| crystal | case | functional | remark | Arrhenius activation energy of molecular desorption (250 °C) [eV] | log10 of the rate constant of molecular desorption in s⁻¹ (150 °C) | log10 of the rate constant of molecular desorption in s⁻¹ (250 °C) | log10 of the rate constant of molecular desorption in s⁻¹ (350 °C) |
|---|---|---|---|---|---|---|---|
| a-Al2O3 with an OH site density of 7.2 sites/nm² | trimethylgallium adsorbed on a full inhibitor layer of (dimethylamino)trimethylsilane (bound by SiMe3(NMe2) + H* → SiC3H9* + C2H7N; 2.7 per nm²), lateral cell area: 1.11 nm² | transition-state theory on ωB97M-V//r2SCAN+rVV10 | not checked against measurements; one patch of a glass that a learned potential made; the slab has a lower form; with estimated vibrations | 0.53 | 9.8 | 11.0 | 11.8 |